DFT results

r2SCAN+rVV10 run on ferroelectric Pca2_1 Hf0.5Zr0.5O2(001) film sandwiched between Ta(110) electrodes under short-circuit conditions, 8 cation planes thick, ordered alloy, bcc Ta strained to fit the film, abrupt single-domain model, polarization counted from cubic fluorite, polarized from bottom to top, with one O moved from the film's outermost layer into the electrode at the top interface, one per 79 Å², neutral cell (remark: not checked against measurements) finished: number of electrons that the defect gives the bottom electrode's own atoms (Bader) = -0.04, number of electrons that the defect gives the top electrode's own atoms (Bader) = -0.63, Bader charge of the moved O = -1.39 e, depth of the moved O past the electrode's first metal plane = 1.14 Å